* Mg2MoO5 (magnesium molybdenum oxide) (space group C2/c): DFT-r2SCAN computed least direct gap 3.20 eV
* Rh2O3 (rhodium oxide) (space group R-3c): derived from HSE06 under pressure (with r2SCAN's cells and pressures) fall in the excess of the least direct HSE06 gap over the band gap for 1% more volume 2 meV
* Mo3B4O15 (010) (space group Pm): DFT-r2SCAN (remark: may be polar) surface energy 2.2 J/m2
* FeNbO2F4 (space group C2/c): r2SCAN+U+rVV10 energy of formation -2.9 eV/atom
* ordered Hf0.5Ti0.5S3 (space group P-1): r2SCAN+rVV10 net moment 0.0 μB/atom
* Ag(BF4)F (space group P4/n): DFT-r2SCAN bulk modulus 36 GPa
* Al2RuVO6 (space group P1): r2SCAN+U density 5.36 g/cm³, energy above competing phases 80 meV/atom
* Sc6Ge (space group Pbcm): DFT-r2SCAN largest atomic moment 0.59 μB, magnetisation 0.00 T, size of the spin polarisation at Fermi level 0.00 %, lead of parallel spins over the best other order -11 meV per magnetic atom
* VNi6Al intermetallic (space group Fm-3m): DFT-r2SCAN volume 11 Å³/atom
* PdNbO4 (palladium niobium oxide) (space group C2/c), non-spin-polarized: DFT-r2SCAN density 5.75 g/cm³, cohesive energy 5.49 eV/atom, states at Fermi level 0.151 per eV per atom
* Cs2MnBr4 (cesium manganese bromide) (space group P42/nnm): DFT-r2SCAN computed band gap 3.9 eV
* HfSn3O5 (hafnium tin oxide) (space group P21/c): r2SCAN+rVV10 energy of formation -2.2 eV/atom